Computed values

- beryllium (P6_3/mmc), under (0001)[2-1-10] shear, all other stress components relaxed: r²SCAN Be–Be distance for the most elongated Be–Be neighbor pair under 15.8% shear strain 2.408 angstrom, Be–Be distance for the most elongated Be–Be neighbor pair under 17.5% shear strain 2.435 angstrom, Be–Be distance for the most elongated Be–Be neighbor pair under 19.2% shear strain 2.463 angstrom, Be–Be distance for the most elongated Be–Be neighbor pair under 21% shear strain 2.493 angstrom